Simulation summary

Calculations on vacancy-mediated gallium diffusion in tungsten carbide (WC) [No. 187] (on C's site, paired with a vacancy of C, rich limits set by the pure elements or spontaneous vacancies, ignoring other compounds) with PBEsol on r2SCAN geometries (remark: the same calculation in r2SCAN missed its lab check; diffusion in real samples may be far faster) yield a Q with thermal equilibrium vacancies (W-rich limit) of 4.93 eV and a Q with thermal equilibrium vacancies (C-rich limit) of 5.43 eV.

With r²SCAN, we obtain for Ag migration by the vacancy mechanism in AuAl2 [Fm-3m] (on Al's site, paired with a vacancy of Al, rich limits set by the pure elements or spontaneous vacancies, ignoring other compounds) (remark: this method missed its lab check; diffusion in real samples may be far faster) a Q with thermal equilibrium vacancies (Au-rich limit) of 2.12 eV and a Q with thermal equilibrium vacancies (Al-rich limit) of 2.85 eV.

Calculations on diffusion of titanium-site niobium via titanium vacancies in Ti₂CN [No. 141] (an ordered alloy) with r²SCAN (remark: this method missed its lab check; diffusion in real samples may be far faster) yield a diffusion activation energy at the equilibrium vacancy concentration, bulk Ti reference of 10.18 eV.

Calculations on vacancy-mediated gallium diffusion in tantalum carbide (TaC) [No. 225] (on C's site, paired with a vacancy of C, rich limits set by the pure elements or spontaneous vacancies, ignoring other compounds) with optB86b-vdW on r2SCAN geometries (remark: the same calculation in r2SCAN missed its lab check; diffusion in real samples may be far faster) yield a Q with thermal equilibrium vacancies (Ta-rich limit) of 3.30 eV and a Q with thermal equilibrium vacancies (C-rich limit) of 3.89 eV.

With RPBE on r2SCAN geometries, we obtain for vacancy-mediated germanium diffusion in Nb₄N₃ [No. 139] (on Nb's site, paired with a vacancy of Nb, rich limits set by the pure elements or spontaneous vacancies, ignoring other compounds) (remark: the same calculation in r2SCAN missed its lab check; diffusion in real samples may be far faster) a Q with thermal equilibrium vacancies (Nb-rich limit) of 4.31 eV and a Q with thermal equilibrium vacancies (N-rich limit) of 2.94 eV.

With r²SCAN, we obtain for vacancy-mediated sodium diffusion in Al₃Ru₂ [No. 139] (on Al's site, paired with a vacancy of Al, rich limits set by the pure elements or spontaneous vacancies, ignoring other compounds) (remark: this method missed its lab check; an upper bound; diffusion in real samples may be far faster) a Q with thermal equilibrium vacancies (Ru-rich limit) of 3.05 eV and a Q with thermal equilibrium vacancies (Al-rich limit) of 4.33 eV.

With RPBE on r2SCAN geometries, we obtain for vacancy-mediated bismuth diffusion in tungsten disilicide (WSi₂) [No. 139] (on Si's site, paired with a vacancy of Si, rich limits set by the pure elements or spontaneous vacancies, ignoring other compounds) (remark: the same calculation in r2SCAN missed its lab check; may not be converged with the cell's size; diffusion in real samples may be far faster) a Q with thermal equilibrium vacancies (W-rich limit) of 1.21 eV and a Q with thermal equilibrium vacancies (Si-rich limit) of 1.66 eV.

With PBEsol on r2SCAN geometries, we obtain for Mg migration by the vacancy mechanism in Mo2C [Pbcn] (on Mo's site, paired with a vacancy of Mo, axes a < c < b, rich limits set by the pure elements or spontaneous vacancies, ignoring other compounds) (remark: the same calculation in r2SCAN missed its lab check; diffusion in real samples may be far faster) a Q with thermal equilibrium vacancies (Mo-rich limit) of 5.68 eV and a Q with thermal equilibrium vacancies (C-rich limit) of 5.38 eV.

Calculations on Ag migration by the vacancy mechanism in TiSi [Pnma] (on Ti's site, paired with a vacancy of Ti, axes b < c < a, rich limits set by the pure elements or spontaneous vacancies, ignoring other compounds) with PBEsol on r2SCAN geometries (remark: the same calculation in r2SCAN missed its lab check; diffusion in real samples may be far faster) yield a Q with thermal equilibrium vacancies (Ti-rich limit) of 6.33 eV and a Q with thermal equilibrium vacancies (Si-rich limit) of 4.63 eV.

Calculations on Rh migration by the vacancy mechanism in TiB2 [P6/mmm] (on Ti's site, paired with a vacancy of Ti, rich limits set by the pure elements or spontaneous vacancies, ignoring other compounds) with PBEsol on r2SCAN geometries (remark: the same calculation in r2SCAN missed its lab check; may not be converged with the cell's size; diffusion in real samples may be far faster) yield a Q with thermal equilibrium vacancies (Ti-rich limit) of 10.54 eV and a Q with thermal equilibrium vacancies (B-rich limit) of 7.15 eV.

With r²SCAN, we obtain for Si migration by the vacancy mechanism in ZrB2 [P6/mmm] (on Zr's site, paired with a vacancy of Zr, rich limits set by the pure elements or spontaneous vacancies, ignoring other compounds) (remark: this method missed its lab check; may not be converged with the cell's size; diffusion in real samples may be far faster) a Q with thermal equilibrium vacancies (Zr-rich limit) of 8.55 eV and a Q with thermal equilibrium vacancies (B-rich limit) of 5.35 eV.

Calculations on vacancy-mediated zinc diffusion in zirconium (Zr) [No. 194] (on Zr's site, paired with a vacancy of Zr) with PBEsol on r2SCAN geometries (remark: the same calculation in r2SCAN missed its lab check on differences between solutes) yield an Ea for diffusion, equilibrium cv of 3.03 eV and an activation energy of diffusion at a fixed vacancy concentration of 0.85 eV.

With optB86b-vdW on r2SCAN geometries, we obtain for diffusion of nitrogen-site gallium via nitrogen vacancies in AlTiN₂ [No. 141] (an ordered alloy) (remark: the same calculation in r2SCAN missed its lab check; diffusion in real samples may be far faster) an activation energy of diffusion with equilibrium vacancies, referenced to N₂ of 6.61 eV.

Calculations on vacancy-mediated calcium diffusion in rhodium (Rh) [No. 225] (on Rh's site, paired with a vacancy of Rh) with optB86b-vdW on r2SCAN geometries (remark: the same calculation in r2SCAN missed its lab check on differences between solutes) yield an Ea for diffusion, equilibrium cv of 3.38 eV and an activation energy of diffusion at a fixed vacancy concentration of 1.33 eV.

Calculations on Be migration by the vacancy mechanism in RhSi [Pnma] (on Si's site, paired with a vacancy of Si, axes b < a < c, rich limits set by the pure elements or spontaneous vacancies, ignoring other compounds) with PBEsol on r2SCAN geometries (remark: the same calculation in r2SCAN missed its lab check; diffusion in real samples may be far faster) yield a Q with thermal equilibrium vacancies (Rh-rich limit) of 2.33 eV and a Q with thermal equilibrium vacancies (Si-rich limit) of 4.10 eV.

Calculations on vacancy-mediated molybdenum diffusion in Al₃Ni₂ [No. 164] (on Al's site, paired with a vacancy of Al, rich limits set by the pure elements or spontaneous vacancies, ignoring other compounds) with RPBE on r2SCAN geometries (remark: the same calculation in r2SCAN missed its lab check; diffusion in real samples may be far faster) yield a Q with thermal equilibrium vacancies (Ni-rich limit) of 2.59 eV and a Q with thermal equilibrium vacancies (Al-rich limit) of 3.58 eV.

With PBEsol on r2SCAN geometries, we obtain for vacancy-mediated gallium diffusion in tantalum hemicarbide (Ta₂C) [No. 164] (on Ta's site, paired with a vacancy of Ta, rich limits set by the pure elements or spontaneous vacancies, ignoring other compounds) (remark: the same calculation in r2SCAN missed its lab check; diffusion in real samples may be far faster) a Q with thermal equilibrium vacancies (Ta-rich limit) of 8.53 eV and a Q with thermal equilibrium vacancies (C-rich limit) of 7.53 eV.

Calculations on In migration by the vacancy mechanism in TaSi2 [P6222] (on Si's site, paired with a vacancy of Si, rich limits set by the pure elements or spontaneous vacancies, ignoring other compounds) with r²SCAN (remark: this method missed its lab check; diffusion in real samples may be far faster) yield a Q with thermal equilibrium vacancies (Ta-rich limit) of 2.06 eV and a Q with thermal equilibrium vacancies (Si-rich limit) of 2.75 eV.

With PBEsol on r2SCAN geometries, we obtain for vacancy-mediated aluminum diffusion in vanadium nitride (VN) [No. 187] (starting from Al on N's site and a vacancy of N, whose lowest pair has Al moved to V's site, rich limits set by the pure elements or spontaneous vacancies, ignoring other compounds) (remark: the same calculation in r2SCAN missed its lab check; a structure wasn't relaxed in its final electronic state; an upper bound; diffusion in real samples may be far faster) a Q with thermal equilibrium vacancies (V-rich limit) of 3.45 eV and a Q with thermal equilibrium vacancies (N-rich limit) of 6.20 eV.

With PBEsol on r2SCAN geometries, we obtain for vacancy-mediated hafnium diffusion in ruthenium monosilicide (RuSi) [No. 221] (on Si's site, paired with a vacancy of Si, rich limits set by the pure elements or spontaneous vacancies, ignoring other compounds) (remark: the same calculation in r2SCAN missed its lab check; diffusion in real samples may be far faster) a Q with thermal equilibrium vacancies (Ru-rich limit) of 3.70 eV and a Q with thermal equilibrium vacancies (Si-rich limit) of 4.62 eV.

With RPBE on r2SCAN geometries, we obtain for Fe migration by the vacancy mechanism in Hf [P63/mmc] (on Hf's site, paired with a vacancy of Hf) (remark: the same calculation in r2SCAN missed its lab check on differences between solutes) an Ea for diffusion, equilibrium cv of 2.86 eV and an activation energy of diffusion at a fixed vacancy concentration of 0.61 eV.

With r²SCAN, we obtain for Al migration by the vacancy mechanism in Ni2Si [Pnma] (on Ni's site, paired with a vacancy of Ni, axes b < a < c, rich limits set by the pure elements or spontaneous vacancies, ignoring other compounds) (remark: this method missed its lab check; diffusion in real samples may be far faster) a Q with thermal equilibrium vacancies (Ni-rich limit) of 2.35 eV and a Q with thermal equilibrium vacancies (Si-rich limit) of 1.56 eV.

Calculations on Sb migration by the vacancy mechanism in Ta2AlC [P63/mmc] (on Al's site, paired with a vacancy of Al) with RPBE on r2SCAN geometries (remark: the same calculation in r2SCAN missed its lab check; diffusion in real samples may be far faster) yield a diffusion activation energy at the equilibrium vacancy concentration, bulk Al reference of 2.96 eV.

With optB86b-vdW on r2SCAN geometries, we obtain for vacancy-mediated aluminum diffusion in hafnium diboride (HfB₂) [No. 191] (on Hf's site, paired with a vacancy of Hf, rich limits set by the pure elements or spontaneous vacancies, ignoring other compounds) (remark: the same calculation in r2SCAN missed its lab check; may not be converged with the cell's size; an upper bound; a lower path may be missing; diffusion in real samples may be far faster) a Q with thermal equilibrium vacancies (Hf-rich limit) of 10.08 eV and a Q with thermal equilibrium vacancies (B-rich limit) of 6.96 eV.

Calculations on Sc migration by the vacancy mechanism in RuTi [Pm-3m] (starting from Sc on Ru's site and a vacancy of Ru, whose lowest pair has Sc moved to Ti's site, rich limits set by the pure elements or spontaneous vacancies, ignoring other compounds) with PBEsol on r2SCAN geometries (remark: the same calculation in r2SCAN missed its lab check; a structure wasn't relaxed in its final electronic state; may not be converged with the cell's size; an upper bound; diffusion in real samples may be far faster) yield a Q with thermal equilibrium vacancies (Ru-rich limit) of 6.58 eV and a Q with thermal equilibrium vacancies (Ti-rich limit) of 5.07 eV.

With RPBE on r2SCAN geometries, we obtain for vacancy-mediated yttrium diffusion in rhodium aluminide (RhAl) [No. 221] (on Al's site, paired with a vacancy of Al, rich limits set by the pure elements or spontaneous vacancies, ignoring other compounds) (remark: the same calculation in r2SCAN missed its lab check; an upper bound; diffusion in real samples may be far faster) a Q with thermal equilibrium vacancies (Rh-rich limit) of 1.70 eV and a Q with thermal equilibrium vacancies (Al-rich limit) of 3.28 eV.

With optB86b-vdW on r2SCAN geometries, we obtain for vacancy-mediated antimony diffusion in nickel monoaluminide (NiAl) [No. 221] (on Al's site, paired with a vacancy of Al, rich limits set by the pure elements or spontaneous vacancies, ignoring other compounds) (remark: the same calculation in r2SCAN missed its lab check; an upper bound; diffusion in real samples may be far faster) a Q with thermal equilibrium vacancies (Ni-rich limit) of 2.24 eV and a Q with thermal equilibrium vacancies (Al-rich limit) of 3.31 eV.

With PBEsol on r2SCAN geometries, we obtain for vacancy-mediated magnesium diffusion in molybdenum mononitride (MoN) [No. 62] (on Mo's site, paired with a vacancy of Mo, axes b < c < a, rich limits set by the pure elements or spontaneous vacancies, ignoring other compounds) (remark: the same calculation in r2SCAN missed its lab check; the perfect host can distort, which makes this less sure; a structure wasn't relaxed in its final electronic state; diffusion in real samples may be far faster) a Q with thermal equilibrium vacancies (Mo-rich limit) of 4.01 eV and a Q with thermal equilibrium vacancies (N-rich limit) of 2.94 eV.

Calculations on vacancy-mediated hafnium diffusion in nickel monosilicide (NiSi) [No. 62] (on Ni's site, paired with a vacancy of Ni, axes b < a < c, rich limits set by the pure elements or spontaneous vacancies, ignoring other compounds) with optB86b-vdW on r2SCAN geometries (remark: the same calculation in r2SCAN missed its lab check; an upper bound; diffusion in real samples may be far faster) yield a Q with thermal equilibrium vacancies (Ni-rich limit) of 3.33 eV and a Q with thermal equilibrium vacancies (Si-rich limit) of 2.35 eV.

With optB86b-vdW on r2SCAN geometries, we obtain for vacancy-mediated potassium diffusion in gold (Au) [No. 225] (on Au's site, paired with a vacancy of Au) (remark: the same calculation in r2SCAN missed its lab check on differences between solutes) an Ea for diffusion, equilibrium cv of 0.77 eV and an activation energy of diffusion at a fixed vacancy concentration of 0.16 eV.

With r²SCAN, we obtain for vacancy-mediated yttrium diffusion in tantalum (Ta) [No. 229] (on Ta's site, paired with a vacancy of Ta) (remark: this method missed its lab check on differences between solutes; may not be converged with the cell's size) an Ea for diffusion, equilibrium cv of 3.08 eV and an activation energy of diffusion at a fixed vacancy concentration of -0.09 eV.

Calculations on vacancy-mediated osmium diffusion in titanium carbide (TiC) [No. 225] (on Ti's site, paired with a vacancy of Ti, rich limits set by the pure elements or spontaneous vacancies, ignoring other compounds) with r²SCAN (remark: this method missed its lab check; a lower path may be missing; diffusion in real samples may be far faster) yield a Q with thermal equilibrium vacancies (Ti-rich limit) of 10.80 eV and a Q with thermal equilibrium vacancies (C-rich limit) of 10.00 eV.